tetragonal Ti2Ge (space group No. 139) / PBEsol / phonon-limited in-plane resistivity ρ_ab at 300 K: 60.51 micro-ohm cm / c-axis electron-phonon resistivity at 300 K: 30.75 micro-ohm cm / total EPC strength λ: 0.248 / mean free path l_e of conduction electrons at 300 K: 6.360 nm
Sc2GaAl3N6 (space group P3m1) / PET-MAD-S 1.6 (machine-learned potential) / lowest zone-center optical phonon frequency (negative if imaginary): 103.8 cm^-1 / average lattice thermal conductivity at 300 K: 11.43 W/mK / basal-plane (⊥ c) lattice thermal conductivity at T = 300 K: 11.95 W/mK / lattice contribution to the c-axis thermal conductivity at 300 K: 10.38 W/mK / direction-averaged lattice contribution to the thermal conductivity at 300 K with every element isotopically pure: 11.49 W/mK